crystal  case  functional  remark  result
gaseous TaHF  name: fluorohydridotantalum  binary-encounter-Bethe (BEB) theory on G0W0 levels//ωB97X-D3(BJ)  not checked against measurements; a ground state's spin is unsure  electron-impact ionisation rate coefficient for Maxwellian electrons at kT = 2 eV 7.3e-16 m³/s; electron-impact ionisation rate coefficient for Maxwellian electrons at kT = 3 eV 4e-15 m³/s; electron-impact ionisation rate coefficient for Maxwellian electrons at kT = 5 eV 1.8e-14 m³/s; electron-impact ionisation rate coefficient for Maxwellian electrons at kT = 10 eV 7e-14 m³/s
gaseous NHBr  name: bromohydridonitrogen  binary-encounter-Bethe (BEB) theory on G0W0 levels//ωB97X-D3(BJ)  not checked against measurements  electron-impact ionisation rate coefficient for Maxwellian electrons at kT = 2 eV 1.5e-16 m³/s; electron-impact ionisation rate coefficient for Maxwellian electrons at kT = 3 eV 1.3e-15 m³/s; electron-impact ionisation rate coefficient for Maxwellian electrons at kT = 5 eV 8.8e-15 m³/s; electron-impact ionisation rate coefficient for Maxwellian electrons at kT = 10 eV 4.5e-14 m³/s
gaseous CrCl4  name: chromium tetrachloride  binary-encounter-Bethe (BEB) theory on G0W0 levels//ωB97X-D3(BJ)  not checked against measurements  electron-impact ionisation rate coefficient for Maxwellian electrons at kT = 2 eV 2.5e-16 m³/s; electron-impact ionisation rate coefficient for Maxwellian electrons at kT = 3 eV 2.6e-15 m³/s; electron-impact ionisation rate coefficient for Maxwellian electrons at kT = 5 eV 2e-14 m³/s; electron-impact ionisation rate coefficient for Maxwellian electrons at kT = 10 eV 1.1e-13 m³/s
gaseous TeCl2  name: tellurium dichloride  binary-encounter-Bethe (BEB) theory on G0W0 levels//ωB97X-D3(BJ)  not checked against measurements  electron-impact ionisation rate coefficient for Maxwellian electrons at kT = 2 eV 5.3e-16 m³/s; electron-impact ionisation rate coefficient for Maxwellian electrons at kT = 3 eV 3.7e-15 m³/s; electron-impact ionisation rate coefficient for Maxwellian electrons at kT = 5 eV 2.1e-14 m³/s; electron-impact ionisation rate coefficient for Maxwellian electrons at kT = 10 eV 9.9e-14 m³/s
gaseous FeF(CO)  name: carbonylfluoroiron  binary-encounter-Bethe (BEB) theory on G0W0 levels//ωB97X-D3(BJ)  not checked against measurements  electron-impact ionisation rate coefficient for Maxwellian electrons at kT = 2 eV 1.9e-16 m³/s; electron-impact ionisation rate coefficient for Maxwellian electrons at kT = 3 eV 1.4e-15 m³/s; electron-impact ionisation rate coefficient for Maxwellian electrons at kT = 5 eV 8.8e-15 m³/s; electron-impact ionisation rate coefficient for Maxwellian electrons at kT = 10 eV 4.8e-14 m³/s
gaseous Pd(NH2)(hfac)  name: amido(hexafluoroacetylacetonato)palladium  binary-encounter-Bethe (BEB) theory on G0W0 levels//ωB97X-D3(BJ)  not checked against measurements  electron-impact ionisation rate coefficient for Maxwellian electrons at kT = 2 eV 4.3e-16 m³/s; electron-impact ionisation rate coefficient for Maxwellian electrons at kT = 3 eV 3.6e-15 m³/s; electron-impact ionisation rate coefficient for Maxwellian electrons at kT = 5 eV 2.5e-14 m³/s; electron-impact ionisation rate coefficient for Maxwellian electrons at kT = 10 eV 1.5e-13 m³/s
gaseous Nb(O)Me3  name: trimethyloxoniobium  binary-encounter-Bethe (BEB) theory on G0W0 levels//ωB97X-D3(BJ)  not checked against measurements  electron-impact ionisation rate coefficient for Maxwellian electrons at kT = 2 eV 3.7e-16 m³/s; electron-impact ionisation rate coefficient for Maxwellian electrons at kT = 3 eV 3.3e-15 m³/s; electron-impact ionisation rate coefficient for Maxwellian electrons at kT = 5 eV 2.2e-14 m³/s; electron-impact ionisation rate coefficient for Maxwellian electrons at kT = 10 eV 1.2e-13 m³/s
gaseous RhMeF2  name: difluoro(methyl)rhodium  binary-encounter-Bethe (BEB) theory on Hartree-Fock orbitals with an ωB97M-V threshold  not checked against measurements  electron-impact ionisation rate coefficient for Maxwellian electrons at kT = 2 eV 6.3e-17 m³/s; electron-impact ionisation rate coefficient for Maxwellian electrons at kT = 3 eV 7.1e-16 m³/s
gaseous Ga(OH)(Me-amd)2  name: bis(N,N'-dimethylacetamidinato)(hydroxo)gallium  binary-encounter-Bethe (BEB) theory on G0W0 levels//ωB97X-D3(BJ)  not checked against measurements  electron-impact ionisation rate coefficient for Maxwellian electrons at kT = 2 eV 1.4e-15 m³/s; electron-impact ionisation rate coefficient for Maxwellian electrons at kT = 3 eV 9e-15 m³/s; electron-impact ionisation rate coefficient for Maxwellian electrons at kT = 5 eV 5.2e-14 m³/s; electron-impact ionisation rate coefficient for Maxwellian electrons at kT = 10 eV 2.6e-13 m³/s
gaseous In(allyl)Me  name: (allyl)(methyl)indium  binary-encounter-Bethe (BEB) theory on G0W0 levels//ωB97X-D3(BJ)  not checked against measurements  electron-impact ionisation rate coefficient for Maxwellian electrons at kT = 2 eV 1.1e-15 m³/s; electron-impact ionisation rate coefficient for Maxwellian electrons at kT = 3 eV 6.1e-15 m³/s; electron-impact ionisation rate coefficient for Maxwellian electrons at kT = 5 eV 3e-14 m³/s; electron-impact ionisation rate coefficient for Maxwellian electrons at kT = 10 eV 1.3e-13 m³/s
gaseous MnI(CO)3  name: tricarbonyliodomanganese  binary-encounter-Bethe (BEB) theory on Hartree-Fock orbitals with an ωB97M-V threshold  not checked against measurements; its ionization threshold is unsure; a ground state's spin is unsure  electron-impact ionisation rate coefficient for Maxwellian electrons at kT = 2 eV 6.4e-16 m³/s
gaseous NbF4(NHMe)  name: tetrafluoro(methylamido)niobium  binary-encounter-Bethe (BEB) theory on G0W0 levels//ωB97X-D3(BJ)  not checked against measurements  electron-impact ionisation rate coefficient for Maxwellian electrons at kT = 2 eV 1e-16 m³/s; electron-impact ionisation rate coefficient for Maxwellian electrons at kT = 3 eV 1.2e-15 m³/s; electron-impact ionisation rate coefficient for Maxwellian electrons at kT = 5 eV 1e-14 m³/s; electron-impact ionisation rate coefficient for Maxwellian electrons at kT = 10 eV 6.9e-14 m³/s